Computed values

r²SCAN+D4 run on In5AlAs6 (P1), neutral vacant As site (site 3 of 6), 36-atom cell, from the pure elements (remark: doubtful: it includes the strain energy of another functional's geometry) finished: formation energy = 3.54 eV
PET-MAD-S 1.6 (machine-learned potential) run on PdSn (Pnma), (010) surface, 4.0 Å film finished: surface energy = 0.91 J/m²
DFT (PBEsol) run on AgAl3 (Cmmm), neutral vacant Al site (next to 2 Ag and 10 Al), 32-atom cell finished: mean outward shift of the defect site's first shell of neighbours = -0.046 Å, largest shift of a host atom = 0.051 Å
DFT (PBE) run on cubic strontium fluoride (110), 4.1 Å film finished: ionization energy = 6.64 eV; vs measured: SrF2 (Fm-3m): ionisation energy = 10.96 eV (printed as work function, Fermi energy plus half the gap)
PBE+D3(BJ) run on WMo3S4Se4 (Cm), neutral Se vacancy (site 4 of 4), 24-atom cell finished: calculated gap between filled and empty levels = 0.166 eV
GLLB-SC run on HfZrCl8 (P2) (remark: doubtful) finished: hole mass (harmonic mean over directions) = 2.072 m_e
RPBE run on BaBe3O4 (P-62c), neutral Be vacancy (3-fold site), 64-atom cell finished: net spin moment of the cell = 2 μB, largest spin moment on one atom = 0.504 μB
PBE+D3(BJ) run on Ta2WMoS8 (Pmm2), neutral S vacancy (next to 2 Mo and 1 Ta), 24-atom cell, from the pure elements finished: formation energy = 3.29 eV
DFT (r2SCAN) run on In4GaBP3As3 (Cm) finished: formation energy = -0.26 eV per atom
DFT (PBEsol) run on K3Ta2NbO9 (P4/mmm), neutral Nb-on-Ta antisite, 30-atom cell finished: mean outward shift of the defect site's first shell of neighbours = -0.002 Å, largest shift of a host atom = 0.006 Å
DFT (PBE) run on manganese(II) selenide (MnSe) (P-3m1), neutral O interstitial, 36-atom cell finished: calculated gap between filled and empty levels = 0.000 eV
DFT (r2SCAN) run on Li3N-type sodium nitride finished: density of states within about 0.4 eV of the Fermi level = 0.105 states/eV per atom
DFT (PBEsol) run on InCu3O2 (R-3m), neutral vacant In site, 24-atom cell finished: density of states within about 0.4 eV of the Fermi level = 0.167 states/eV per atom
DFT (r2SCAN) run on silicon carbide (SiC) (I-4m2), N substituting for C, under +1% of biaxial strain in the (001) plane, 1 in 27 finished: calculated widest gap near the Fermi level = 1.501 eV, calculated gap between filled and empty levels = 0.000 eV; vs measured: undoped SiC (6H, P63mc): band gap = 3.05 eV (298 K)
PBE+D3(BJ) run on InGa2Al2Sb5 (11-20) (R3m), 4.4 Å film finished: ionization energy = 4.93 eV
HSE03 run on ZrO2 (P42/nmc) finished: calculated widest gap near the Fermi level = 5.472 eV, calculated gap between filled and empty levels = 5.472 eV; vs measured: band gap = 5.8 eV (tetragonal)
DFT (r2SCAN) run on In2AlGaP2As2 (Fmm2) finished: formation energy = -0.46 eV per atom
DFT (PBE) run on GeSi3 (P3m1) finished: lattice constant a = 3.923 Å, lattice constant c = 19.16 Å
DFT (PBEsol) run on RuPt (P4/mmm), under -1.6% of biaxial strain in the (001) plane finished: lattice constant a = 2.656 Å
DFT (r2SCAN) run on rock-salt LiCl (Fm-3m), (110) surface, 3.6 Å film finished: electron affinity = 1.36 eV
DFT (PBE) run on HfNbN2 (11-20) (P-6m2), 4.6 Å film finished: surface energy = 2.32 J/m²
hybrid DFT (HSE06) run on α-cristobalite-like carbon dioxide finished: calculated smallest direct gap = 9.077 eV
DFT (PBEsol) run on rocksalt cesium fluoride (110) (Fm-3m), 12.8 Å film finished: mean distance to the nearest neighbour = 2.846 Å, distance between the film's outermost nuclei = 10.52 Å, shortest distance between two atoms = 2.815 Å
r²SCAN+D3(BJ) run on Bi2Sb4Te9 (P1) finished: calculated widest gap near the Fermi level = 0.443 eV, calculated gap between filled and empty levels = 0.443 eV
r²SCAN+D3(BJ) run on HfSnSeS3 (C2/m) finished: mean distance from Sn to its 6 nearest neighbours = 2.615 Å, mean distance from Hf to its 6 nearest neighbours = 2.579 Å
DFT (PBE) run on wurtzite aluminium phosphide (P6_3mc), neutral P interstitial, 36-atom cell, Al-rich (remark: doubtful: it includes the strain energy of another functional's geometry) finished: formation energy = 4.42 eV
DFT (PBEsol) run on In2Al2PAs3 (R3m), neutral P-on-Al antisite (next to 1 As and 3 P), 32-atom cell finished: mean outward shift of the defect site's first shell of neighbours = 0.004 Å, largest shift of a host atom = 0.177 Å
PBEsol+D3 run on Al2AsSb (R3m), Mg substituting for Al (next to 3 As and 1 Sb), 1 in 14 (remark: doubtful: it includes the strain energy of another functional's geometry) finished: substitution energy = -0.15 eV
DFT (PBE) run on CdMnBr4, atomically thin sheet finished: ionization energy = 5.91 eV
DFT (r2SCAN) run on SnSi2O6 (C222) finished: volume = 16.2 Å³ per atom
DFT (PBEsol) run on Y2GeSiO7 (Cm), neutral O vacancy (site 5 of 5), 33-atom cell, from the pure elements (remark: doubtful: it includes the strain energy of another functional's geometry) finished: formation energy = 6.16 eV
DFT (PBEsol) run on Zr4PtZn (C2/m) finished: volume = 19.6 Å³ per atom